At the HSE06 ΔSCF on r2SCAN geometries level, an O atom (neighbours Zn at 1.94 Å (which has 4 O), Zn at 1.97 Å (4 O), In at 2.16 Å (4 O), In at 2.16 Å (5 O); 2.74 Å from the defect) at an O vacancy holding two H (charge 0; as two H on metals; the missing O was bonded to 1 In, 1 Ga and 1 Zn; nearest metals Ga at 1.9 Å, Zn at 2.3 Å, In at 2.5 Å, Ga at 2.8 Å and Ga at 3.1 Å) in amorphous form of InGaZnO4 (remark: not checked against measurements; a learned potential made the glass; includes a lasting rearrangement of the glass) shows an O 1s BE shift vs. mean O BE of the defect-free film of -0.14 eV.